Simulation summary

Task: estimate the HISS result for H at an interstitial site paired with W incorporated on the Hf sublattice in HZO [Pc] (spin state with total moment 1 μB for defect charge +2 and 2 μB for defect charge +1, metastable form of the defect at charge +1) (remark: the pair isn't bound at some charges; such barriers missed their lab check, and real ones can be far lower).
Answer: classical activation energy for electron capture at charge +2, from the CC diagram 0.77 eV and Marcus barrier for electron capture in charge state +2 0.74 eV